First-principles data

Crystal, Symmetry, Case, Method, Remark, Substitution energy E_sub [eV]
ordered Sn0.1Si0.4Ge0.5, Cm, "Ga substituting for Si (site 3 of 4), 1 in 12", DFT (LDA), doubtful, 0.05
orthorhombic PtSi, Pnma, "Zn substituting for Pt, 1 in 16", DFT-PBE, doubtful, 2.15